Calculated properties

* amorphous SiO2 surface with an OH density of 4.1 nm⁻², reaction O-[C5H13O2Si]* + Hf(NMe2)4 → O-Hf(NMe2)3* + [C5H13O2Si]NMe2 (Hf(NMe2)4 = tetrakis(dimethylamido)hafnium) at a full inhibitor layer of trimethoxy(propyl)silane (bound by Si(nPr)(OMe)3 + H* → SiC5H13O2* + CH4O; 2.8 per nm²), less one molecule per cell,, 1.45 nm² cell, gas at 10 Pa: transition-state theory on ωB97M-V//r²SCAN+rVV10 (remark: not checked against measurements; an unconfirmed saddle; one patch of a glass that a learned potential made; the slab has a lower form; with estimated vibrations) log10 of the rate constant of the reaction from the adsorbed state in s⁻¹ (250 °C) -6.9